Simulation summary

compound, space group, theory, remark, formation enthalpy [eV/atom]
cubic ScTi₃Co₁₆Au₄, "P4̄3m, cubic", r2SCAN, doubtful, -0.18
orthorhombic Sr₈MgIn₂, "Immm, orthorhombic", optB88-vdW, doubtful: it includes the strain energy of another functional's geometry, -0.18
Hf2Zr2Zn2In5, Pm, r2SCAN, -, -0.33
Ca3IrIn3Ge2, P-62m, PBEsol, -, -0.56